* Rb2CsScF6 in I4/m, +1.2% biaxial strain in the (110) plane: HSE06 theoretical smallest direct gap 8.232 eV
* Ru<sub>7</sub>Co in P4/mmm, +0.8% axial strain in the [001] direction: PBEsol mean transverse strain -0.240 %
* GaBP<sub>2</sub> in P3m1: GW (G0W0 from PBEsol) theoretical band gap 0.98 eV
* monoclinic aluminum niobate in C2/m, +2.4% axial strain in the [100] direction: LAK volume 12.0 Å³ per atom
* SnSi<sub>3</sub>CGe<sub>3</sub> in Pmm2: GFN1-xTB (tight binding) volume 20.5 Å³ per atom
* ordered Sn<sub>0.5</sub>Si<sub>0.5</sub>O<sub>2</sub> in P-42<sub>1</sub>m, (001) biaxial strain, ε = +1.5%: PBE strain normal to the (001) plane -0.793 %
* CuPt-ordered InGaSb2 in R3m: MACE-MPA-0 (machine-learned potential) (remark: without LO-TO splitting) highest zone-center phonon frequency 194 cm⁻¹
* Cs4SnS4 in P-43m: PET-MAD-S 1.6 (machine-learned potential) bulk modulus 15 GPa